Task: estimate the DFT (r2SCAN) result for an H atom (neighbours Ga at 1.66 Å (which has 3 O), Ga at 1.79 Å (3 O); nearest O at 2.52 and 2.67 Å) at an O vacancy holding one H (charge 0; as H on metal; the missing O was bonded to 3 Ga; nearest metals Ga at 1.7 Å, Ga at 2.0 Å, Ga at 2.0 Å, Zn at 3.5 Å and Ga at 3.5 Å) in amorphous gallium zinc oxide with an atomic Ga:Zn ratio of 2:1 (remark: not checked against measurements; a learned potential made the glass; this form is never the stable one in HSE06).
Answer: Fermi contact term of the ¹H hyperfine interaction 138 MHz, smallest-magnitude eigenvalue of the ¹H hyperfine matrix 127 MHz, A_mid(¹H) (hyperfine principal value of intermediate magnitude) 128 MHz and strongest principal hyperfine coupling to the hydrogen-1 nucleus 159 MHz